Simulation summary

revPBE predicts that SnSi4Ge2C3 (Imm2) (remark: doubtful: it includes the strain energy of another functional's geometry) has an energy of formation of 0.4 eV/atom. PBE+D3(BJ) gives MoSeTe (R3m) a lowest optical phonon at the zone centre (negative if imaginary) of 139.5 cm⁻¹. PBEsol predicts that a two-dimensional (2D) nanosheet of Ge₂SSe has an electron affinity of 3.4 eV. HSE06@PBE predicts that the (11-20) face of trigonal magnesium germanium nitride (P3m1) (8.0 Å thick) has an electron affinity of 3.8 eV. PBEsol predicts that the (110) face of cadmium telluride (11.5 Å thick) has an electron affinity of 3.9 eV. Experiment gives CdTe (zinc blende, F-43m) an electron affinity of 4.28 eV (300 K). LDA predicts that K2Bi2SnS6 (P-31m) has a mean electronic relative permittivity of 7.506 and a long-wavelength refractive index (mean over directions) of 2.740. LDA predicts that the (11-20) face of hexagonal HfVN₂ (P-6m2) (3.6 Å thick) has a density of states within about 0.2 eV of the Fermi level of 0.596 states/eV per atom, a spin polarisation near the Fermi level of 28.55 % and a largest spin moment on one atom of 1.271 μB. PBE+D3(BJ) gives rhombohedral BiSbSTe₂ (R3m) an energy of formation of -0.2 eV/atom. PBEsol predicts that a neutral selenium vacancy (V_Se) (4-fold site) in hexagonal Ti₃Se₄ (P6₃/m) (supercell of 28 atoms) has a density of states within about 0.4 eV of the Fermi level of 0.679 states/eV per atom. r2SCAN gives a neutral nickel vacancy (V_Ni) in monoclinic Co₂NiSi₆ (C2/m) (relative to the pure elements, supercell of 36 atoms) (remark: doubtful: it includes the strain energy of another functional's geometry) a defect formation energy of 2.8 eV. SevenNet-0 (machine-learned potential) predicts that the (10-10) face of trigonal MgNi₂O₃ (P-3m1) (5.1 Å thick) has a surface energy of 2.2 J/m2. LDA predicts that the (110) surface of rutile MgF2 (P42/mnm) (16.4 Å film) has a computed band gap of 5.7 eV. Experimentally, bulk MgF2 (P42/mnm) has a band gap of 12.0 eV.